According to r²SCAN, half-Heusler NdPdBi has a κL along the highest-κ direction at 300 K (r2SCAN, BTE) of 4.74 W m-1 K-1.
At the r2SCAN+rVV10 level, ordered ZnTe0.25Se0.75 (I-42m) (temperature: 300) shows a κL along the highest-κ direction at 300 K (r2SCAN, BTE) of 13.23 W m-1 K-1, an isotopically pure average lattice thermal conductivity at 300 K (r2SCAN, BTE) of 13.68 W m-1 K-1, a 4-phonon to total scattering rate ratio for heat-carrying modes (phonon BTE, r2SCAN, 300 K) of 15.1 %, a cutoff MFP giving half of the total lattice thermal conductivity at 300 K by the BTE with the r2SCAN meta-GGA of 146.1 nm, a r2SCAN phonon thermal conductivity in the a direction at 300 K from Boltzmann transport theory of 13.23 W m-1 K-1 and a lattice thermal conductivity along the b axis at 300 K (BTE, r2SCAN) of 13.23 W m-1 K-1.
According to r²SCAN, Zn4TeSe2S (R3m) (temperature: 300) has a κL along the highest-κ direction at 300 K (r2SCAN, BTE) of 10.72 W m-1 K-1, an isotopically pure average lattice thermal conductivity at 300 K (r2SCAN, BTE) of 10.43 W m-1 K-1, a 4-phonon to total scattering rate ratio for heat-carrying modes (phonon BTE, r2SCAN, 300 K) of 14.2 %, a cutoff MFP giving half of the total lattice thermal conductivity at 300 K by the BTE with the r2SCAN meta-GGA of 126.6 nm, a r2SCAN phonon thermal conductivity in the a direction at 300 K from Boltzmann transport theory of 10.72 W m-1 K-1 and a lattice thermal conductivity along the b axis at 300 K (BTE, r2SCAN) of 10.72 W m-1 K-1.
According to r2SCAN+rVV10, CaSn4Te5 (Immm) (temperature: 300) has a κL along the highest-κ direction at 300 K (r2SCAN, BTE) of 1.86 W m-1 K-1, an isotopically pure average lattice thermal conductivity at 300 K (r2SCAN, BTE) of 1.28 W m-1 K-1, a 4-phonon to total scattering rate ratio for heat-carrying modes (phonon BTE, r2SCAN, 300 K) of 27.9 %, a cutoff MFP giving half of the total lattice thermal conductivity at 300 K by the BTE with the r2SCAN meta-GGA of 3.1 nm, a r2SCAN phonon thermal conductivity in the a direction at 300 K from Boltzmann transport theory of 1.09 W m-1 K-1 and a lattice thermal conductivity along the b axis at 300 K (BTE, r2SCAN) of 1.86 W m-1 K-1.
According to r2SCAN+rVV10, ordered CdTe0.5Se0.5 (P-4m2) has a κL along the highest-κ direction at 300 K (r2SCAN, BTE) of 3.57 W m-1 K-1.
At the r²SCAN level, Sr2ZnWO6 (P21/c) shows a κL along the highest-κ direction at 300 K (r2SCAN, BTE) of 2.83 W m-1 K-1.
According to r²SCAN, BeHgSi2As4 (I-4) has a κL along the highest-κ direction at 300 K (r2SCAN, BTE) of 9.78 W m-1 K-1.
At the r²SCAN level, ZrSi2O6 (C2/c) shows a κL along the highest-κ direction at 300 K (r2SCAN, BTE) of 12.20 W m-1 K-1.
According to r²SCAN, Cu2CdSiTe2S2 (Fmm2) (temperature: 300) has a κL along the highest-κ direction at 300 K (r2SCAN, BTE) of 2.59 W m-1 K-1, an isotopically pure average lattice thermal conductivity at 300 K (r2SCAN, BTE) of 2.31 W m-1 K-1, a 4-phonon to total scattering rate ratio for heat-carrying modes (phonon BTE, r2SCAN, 300 K) of 17.9 %, a cutoff MFP giving half of the total lattice thermal conductivity at 300 K by the BTE with the r2SCAN meta-GGA of 56.4 nm, a r2SCAN phonon thermal conductivity in the a direction at 300 K from Boltzmann transport theory of 2.41 W m-1 K-1 and a lattice thermal conductivity along the b axis at 300 K (BTE, r2SCAN) of 2.59 W m-1 K-1.
At the r²SCAN level, hexagonal YGaO3 (P63cm) shows a κL along the highest-κ direction at 300 K (r2SCAN, BTE) of 14.72 W m-1 K-1.
At the r²SCAN level, Hg2CdS3 (Cc) shows a κL along the highest-κ direction at 300 K (r2SCAN, BTE) of 0.67 W m-1 K-1.
At the r²SCAN level, GaP (temperature: 300, grain: 1) shows a κL along the highest-κ direction at 300 K (r2SCAN, BTE) of 101.93 W m-1 K-1, an isotopically pure average lattice thermal conductivity at 300 K (r2SCAN, BTE) of 112.82 W m-1 K-1, a 4-phonon to total scattering rate ratio for heat-carrying modes (phonon BTE, r2SCAN, 300 K) of 14.9 %, a cutoff MFP giving half of the total lattice thermal conductivity at 300 K by the BTE with the r2SCAN meta-GGA of 730.3 nm, a r2SCAN phonon thermal conductivity in the a direction at 300 K from Boltzmann transport theory of 101.93 W m-1 K-1 and a lattice thermal conductivity along the b axis at 300 K (BTE, r2SCAN) of 101.93 W m-1 K-1. Measurements on GaP (F-43m) find a thermal conductivity of 77 W/(m K) (zincblende, 298 K).
At the r²SCAN level, OsSn (P213) shows a κL along the highest-κ direction at 300 K (r2SCAN, BTE) of 3.41 W m-1 K-1 and a fraction of bulk lattice thermal conductivity retained at a grain size of 50 nm at 300 K (r2SCAN) of 63.4 %.
At the r2SCAN+rVV10 level, Ag2ZnIn2S5 (Cm) shows a κL along the highest-κ direction at 300 K (r2SCAN, BTE) of 1.69 W m-1 K-1.
According to r²SCAN, HfVO4 (P2/c) (temperature: 300) (remark: without scattering by spins) has a κL along the highest-κ direction at 300 K (r2SCAN, BTE) of 10.12 W m-1 K-1, an isotopically pure average lattice thermal conductivity at 300 K (r2SCAN, BTE) of 8.75 W m-1 K-1, a r2SCAN phonon thermal conductivity in the a direction at 300 K from Boltzmann transport theory of 9.94 W m-1 K-1, a lattice thermal conductivity along the b axis at 300 K (BTE, r2SCAN) of 6.48 W m-1 K-1 and a c-axis κ_lat at 300 K from first-principles Boltzmann transport (r²SCAN) of 9.68 W m-1 K-1.
At the r²SCAN level, MnGe2Se4 (Pnma) (temperature: 300) (remark: without scattering by spins) shows a κL along the highest-κ direction at 300 K (r2SCAN, BTE) of 0.74 W m-1 K-1, an isotopically pure average lattice thermal conductivity at 300 K (r2SCAN, BTE) of 0.64 W m-1 K-1, a r2SCAN phonon thermal conductivity in the a direction at 300 K from Boltzmann transport theory of 0.49 W m-1 K-1, a lattice thermal conductivity along the b axis at 300 K (BTE, r2SCAN) of 0.65 W m-1 K-1 and a c-axis κ_lat at 300 K from first-principles Boltzmann transport (r²SCAN) of 0.74 W m-1 K-1.
According to r²SCAN, Ca2ZnN2 (I4/mmm) has a κL along the highest-κ direction at 300 K (r2SCAN, BTE) of 14.93 W m-1 K-1.
According to r²SCAN, Ba3NbAs3O (Pnma) has a κL along the highest-κ direction at 300 K (r2SCAN, BTE) of 2.49 W m-1 K-1.
At the r²SCAN level, ternary skutterudite Rh2Ge3Se3 (R-3) shows a κL along the highest-κ direction at 300 K (r2SCAN, BTE) of 9.62 W m-1 K-1.
At the r²SCAN level, CuScS2 (P3m1) shows a κL along the highest-κ direction at 300 K (r2SCAN, BTE) of 4.83 W m-1 K-1.
At the r²SCAN level, LaSbO4 (Pbcn) shows a κL along the highest-κ direction at 300 K (r2SCAN, BTE) of 3.41 W m-1 K-1.
According to r²SCAN, Sr3As4 (Fdd2) has a κL along the highest-κ direction at 300 K (r2SCAN, BTE) of 1.73 W m-1 K-1.
At the r2SCAN+rVV10 level, Zn5Se4S (Imm2) shows a κL along the highest-κ direction at 300 K (r2SCAN, BTE) of 15.95 W m-1 K-1.
According to r2SCAN+rVV10, MnPt2Se6 (P-31m) (temperature: 300) (remark: without scattering by electrons or spins) has a κL along the highest-κ direction at 300 K (r2SCAN, BTE) of 19.65 W m-1 K-1, an isotopically pure average lattice thermal conductivity at 300 K (r2SCAN, BTE) of 14.16 W m-1 K-1, a r2SCAN phonon thermal conductivity in the a direction at 300 K from Boltzmann transport theory of 19.65 W m-1 K-1, a lattice thermal conductivity along the b axis at 300 K (BTE, r2SCAN) of 19.65 W m-1 K-1 and a c-axis κ_lat at 300 K from first-principles Boltzmann transport (r²SCAN) of 2.17 W m-1 K-1.